Simulation summary

[r2SCAN+rVV10] Ge2P2S6 (P-1): volume = 22.3 Å³/atom
[r2SCAN] Y2Zn3P4 (P6_3/mmc): volume = 20.1 Å³/atom
[r2SCAN] AgPb (P-6m2): volume = 24.4 Å³/atom
[r2SCAN] CdIn (P4/mmm): volume = 24.0 Å³/atom